DFT results

Q: What does r²SCAN+rVV10 give for rhombohedral Pt3PbBi2 (space group #166)?
A: The E_form is 0.04 eV per atom.

Task: estimate the DFT-PBEsol result for hexagonal Hf2AuC (space group #194).
Answer: computed bandgap 0.00 eV